Simulation summary

* HfRuRhGa (space group No. 216), (001) in-plane biaxial strain of +1.5%: r2SCAN meta-GGA density of states within about 0.2 eV of the Fermi level 0.099 states/eV per atom, energy relative to the unstrained cell 7.949 meV/atom, mean in-plane stress, positive in tension 5.574 GPa
* WPt5 (space group No. 189), uniaxial strain ∥ [1-100]: +1%: r2SCAN meta-GGA density of states within about 0.2 eV of the Fermi level 1.030 states/eV per atom, energy relative to the unstrained cell 1.196 meV/atom, uniaxial stress, positive in tension 2.566 GPa
* AgCu2AsO4 (space group No. 121): TASK density of states within about 0.2 eV of the Fermi level 0.622 states/eV per atom
* Cu3PSe4 (space group No. 215), +1% biaxial (001) strain at constant perpendicular cell length: r2SCAN meta-GGA density of states within about 0.2 eV of the Fermi level 0.347 states/eV per atom, energy relative to the unstrained cell 2.019 meV/atom, mean in-plane stress, positive in tension 1.480 GPa
* LiMn3S4F2 (space group No. 164), uniaxial strain ∥ [11-20]: +2%: HSE06 hybrid DFT density of states within about 0.2 eV of the Fermi level 0.130 states/eV per atom, spin polarisation near the Fermi level 100 %, largest spin moment on one atom 4.265 μB
* CaLaPd2Sb2 (space group No. 164): PBEsol+U density of states within about 0.2 eV of the Fermi level 0.528 states/eV per atom
* Mn3Ni (space group No. 221): r2SCAN meta-GGA (remark: doubtful: a missing or small moment may come from starting with too little spin, or none) density of states within about 0.2 eV of the Fermi level 1.206 states/eV per atom
* Y2PdGa (space group No. 123): MS2 density of states within about 0.2 eV of the Fermi level 0.530 states/eV per atom, mean Fermi velocity 4.450 10⁵ m/s